| crystal | case | method | remark | mean effective coordination number of Ga | mean bond length of Ga [Å] | mean Bader charge of Ga [e] | shortest distance from Ga to Ga [Å] | shortest distance from Ga to O vacancy [Å] | mean change in the bond vectors far from the dopants [Å] |
|---|---|---|---|---|---|---|---|---|---|
| a free-standing (101) film of 6 cation layers cut from tetragonal (P42/nmc) Hf0.5Zr0.5O2 | indexed on a 3.6 × 3.6 × 5.2 Å cell, Hf and Zr in alternate planes, bare, doped with 2 Ga for Hf and 1 O vacancy per 45 Å² cell, dopants in the middle layers | r²SCAN+rVV10 | not checked against measurements; the doped film is only metastable | 3.9 | 1.873 | 1.92 | 5.35 | 2.55 | 0.15 |
| a free-standing (100) film of 6 cation layers cut from polar orthorhombic (Pca21) ZrO2 | polar axis c, 1×2 cell, bare, doped with 2 Ga for Zr and 1 O vacancy per 51 Å² cell, dopants in the middle layers | r²SCAN+rVV10 | not checked against measurements; the doped film is only metastable | 3.95 | 1.874 | 1.94 | 4.97 | 2.32 | 0.14 |